DFT results

With HISS, we obtain for oxygen vacancy with incorporated nitrogen near the interface between amorphous Hf0.5Zr0.5O2 and the amorphous SiO2 beneath it (1.2 Å into the a-Hf0.5Zr0.5O2 from interface 1) (remark: one site in one model; a metastable level in HSE06; the defect moves or rebonds away from this site; includes a wider rearrangement of the stack; an unsure charge correction; the same calculation in HSE06 missed its lab check) a Fermi level above the amorphous Hf0.5Zr0.5O2 VBM at which charge states +4 and +3 have equal formation energy of 2.90 eV.